Calculations on InGaB2N4 (No. 38) (+1.2% uniaxial deformation along [010]) with DFT (r2SCAN) yield a lattice parameter a of 2.872 angstrom, a unit-cell parameter b of 5.880 angstrom, a unit-cell parameter c of 8.844 angstrom, a theoretical density of 5.830 g/cm^3, a mean nearest-neighbour (NN) spacing of 1.731 angstrom and a shortest center-to-vertex distance in the B coordination polyhedron of 1.580 angstrom. Calculations on B2PAs (No. 115) (at 12 GPa) with hybrid DFT (HSE06) yield a calculated band gap E_g of 1.7 eV. With HSEsol, we obtain for LaMgAuAg (No. 160) a calculated band gap E_g of 0.0 eV. Calculations on Al4SnAs2Se (No. 121) with optB86b-vdW yield a direction-averaged hole mass m_h (harmonic mean) of 0.364 m_e.